Calculated properties

| compound | space group | case | theory | nearest-neighbour distance d$_{NN}$ of W (neighbour: O), charge -1 [Å] | displacement of W from the lattice site in charge state -1 [Å] | nearest-neighbour distance d$_{NN}$ of W (neighbour: O), charge -4 [Å] | displacement of W from the lattice site in charge state -4 [Å] |
|---|---|---|---|---|---|---|---|
| HfSiO4 | I41/amd | W on Si's site | HSE06 hybrid DFT | 1.91 | 0.00 | 1.88 | 0.46 |